Within PBEsol, the (01-15) face of C3Ga2Zr5 (space group #166) is found to have a surface energy of 2.05 J/m2.

The (10-11) face of Nb2Ni3Si (space group #194) was studied in r2SCAN, where its WF equals 4.02 eV.

Li2O4Os (space group #2) was studied in r²SCAN+rVV10, where its cell volume per atom equals 10.3 Å3/atom.

The (100) face of SiZnZr4 (space group #124) was studied in r2SCAN, where its WF equals 3.73 eV.

I2OSr2 (space group #72) was studied in HSE06, where its calculated smallest valence-to-conduction band separation at the same k-point equals 4.44 eV and its calculated Eg (with SOC) equals 4.19 eV.

Al2Sc (space group #65) was studied in r2SCAN, where its modulus of rigidity (G) equals 68 GPa and its Young's modulus (Y) equals 161 GPa.

Within r2SCAN, YbY15Pt16P16 (space group Fmm2) is found to have a cell volume per atom of 19.0 Å3/atom.

Within r2SCAN, NaPt3Si2 (space group #74) is found to have an E_f of -0.72 eV/atom.

C3Nb2Zr (space group #164) was studied in r2SCAN, where its modulus of rigidity (G) equals 203 GPa and its Young's modulus (Y) equals 492 GPa.

Within the study of a defect in HSE06 (with r²SCAN's lattice and size correction), a substitutional zirconium impurity at the samarium site in rhombohedral FOSm (remark: 4f levels left out) is found to have a HSE06 defect acceptor level above the VBM of 5.58 eV, a deepest defect level from the nearest band edge (HSE06) of 0.85 eV and a dopant donor level below the CBM (HSE06) of 0.85 eV.

Within derived from HSE06, and from the study of doping limits (r²SCAN+rVV10, against HSE06's band edges), CuInSiTe4 (space group #82) is found to have an energy difference between the n-type and p-type doping limits of 0.58 eV.

Within r²SCAN+U, La2MgO6Ti (space group #14) is found to have an optical dielectric constant of 4.76, a lowest optical phonon frequency at Γ of 86 cm-1 and a maximum zone-center phonon frequency with LO-TO splitting of 710 cm-1.

Within r²SCANh, Sr7Mg16PdP16 (space group Cm) (no spin) is found to have a D_calc of 2.89 g cm⁻³.

Within GW (G0W0@r²SCAN), InTa7O19 (space group P-6c2) (start: r²SCAN) is found to have a calculated Eg of 3.94 eV.

Within r²SCAN+rVV10, Mo2NaO6Sr (space group #123) (NM calculation) is found to have a cell volume per atom of 12.0 Å3/atom.

Ag2HgSe3SiTe (space group #8) was studied in the study of doping limits (r²SCAN+rVV10, against HSE06's band edges), where its E_CBM − E_pin for n-type doping equals 0.26 eV and its E_pin(p-type) − E_VBM equals 0.17 eV.